At the r²SCAN + T-matrix level, Mo on Si's site in 4H-SiC in P63mc (4H polytype, quasi-cubic (k) Si site, charge +1, 1 unpaired electron) (remark: not checked against measurements; the defect's scattering is probably a little low; a charged defect's resonance can depend on the cell's size; leaves out scattering by the defect's spin or reorientation; rough, as its electronic state depends on the k-points) shows a lowest phonon resonance frequency (sharp or broad resonance) in the scattering phase shifts of 4.1 THz.